First-principles data

Crystal, Case, Method, Remark, Energy of the heaped or upright form less the flat-lying form [eV]
a 6-atom Rh cluster on α-cristobalite SiO2(101) with 2.4 OSiMe3 and 2.4 OH per nm², unreacted with the surface, r2SCAN+rVV10, this method missed its lab check; may include a change of the surface itself; an atom lies within the surface; rests on an intact structure that is metastable against reacting with the surface; the flat form isn't level, -1.85
Zn 4-mer on Si(111) with a complete CH3 termination of one CH3 on every top Si atom, unreacted with the surface, r2SCAN+rVV10, this method missed its lab check, -0.54
a 3-atom Ag cluster on β-Si3N4(10-10) with 4.5 NH2 and 4.5 NH per nm², unreacted with the surface, DFT-PBEsol, the same calculation in r2SCAN+rVV10 missed its lab check; may include a change of the surface itself, 0.56
2-atom platinum nucleus on the surface of monolayer MoTe2, unreacted with the surface, r2SCAN+rVV10, this method missed its lab check, 0.85